Simulation summary

Compound; Symmetry; Method; Remark; Result
NaZnVF₆; P3̄1c; r²SCAN+U; -; "quadrupole coupling size (Zn) 6.47 MHz; highest NQR line (Zn) 1.94 MHz; field gradient Vzz (V) 9.30 ×10²¹ V/m²; field gradient's asymmetry (V) 0.00; quadrupole coupling size (V) 11.7 MHz; highest NQR line (V) 2.50 MHz"
Ba3Ag2Zn2; Immm; r2SCAN; -; "shear modulus 6.2 GPa; Young's modulus 17.0 GPa; Poisson ratio 0.37; density 5.43 g/cm³; hydrostatic bulk modulus 20.4 GPa; universal anisotropy index 1.1"
ThRu2Si2; I4/mmm; r2SCAN; -; states at the Fermi level 0.45 per eV per atom
AgNiAuF₆; P3̄1c; r²SCAN+U; -; electron mass (in the ab plane) 8.6 m_e
Nb2CrIr9; P4/mmm; r2SCAN; -; "magnetisation 0.10 T; spin polarisation at Fermi level 37 %"
Ca2Pd5Bi; I4mm; r2SCAN; -; volume 19 Å³/atom
Li₃DySe₃; R3̄; HSE06; 4f levels left out; computed least direct gap 3.81 eV
V₄InAlN₂; P6̄m2; r2SCAN; -; states at the Fermi level 0.53 per eV per atom
MgCuAl; Imma; r2SCAN; -; "quadrupole coupling size (Cu) 14.3 MHz; highest NQR line (Cu) 7.20 MHz; field gradient Vzz (Al) -1.29 ×10²¹ V/m²; field gradient's asymmetry (Al) 0.28; quadrupole coupling size (Al) 4.56 MHz; highest NQR line (Al) 1.35 MHz"
CrP₂O₇; P2₁; r²SCAN+U; -; "hole mass (along b) 4.5 m_e; hole mass (at 4° from c) 5.9 m_e; hole mass (at 4° from the normal to the bc plane) 8.6 m_e"
PdSeICl; P1̄; r²SCAN+rVV10; -; "field gradient Vzz (Cl) -10.6 ×10²¹ V/m²; field gradient's asymmetry (Cl) 0.54; quadrupole coupling size (Cl) 20.9 MHz; highest NQR line (Cl) 10.9 MHz"
MnTi2(PO4)3; R-3c; r²SCAN+U shifted to the HSE06 gap; -; "refractive index at 589 nm (across c) 1.86; refractive index at 589 nm (along c) 1.54"